LDA run on Ge2SiC [P3m1], (11-20) surface, 7.1 Å film finished: computed energy gap = 0.00 eV
WC run on ZnSnBi2 [R3m], neutral Bi vacancy (next to 3 Sn and 1 Zn), 28-atom cell, from the pure elements (remark: doubtful: it includes the strain energy of another functional's geometry) finished: E_form = 1.80 eV
GGA-PBEsol run on LiSrTiH6 [F-43m], V substituting for Ti, 1 in 4 finished: ΔE_sub = 0.30 eV
PET-OMat-S+D3(BJ) (machine-learned potential) run on Sb2S2BrI [Pmn21], isolated sheet, 2-layer slab finished: cleavage energy = 0.47 J/m^2
GGA-PBEsol run on zinc-blende AlP, Se_P, substituted fraction x = 1/27 (remark: doubtful: it includes the strain energy of another functional's geometry) finished: ΔE_sub = 0.35 eV
revPBE run on Nb [Im-3m], (001) surface, 16.5 Å film finished: DOS within ~0.2 eV of EF = 1.302 states/eV per atom
SCAN run on GeSi3C3Sn [P3m1], Ga_Ge, substituted fraction x = 1/4 (remark: doubtful: it includes the strain energy of another functional's geometry) finished: ΔE_sub = -0.33 eV
GGA-PBEsol run on RhPt [R-3m], neutral Rh_Pt, supercell size: 32 atoms finished: DOS within ~0.4 eV of EF = 1.545 states/eV per atom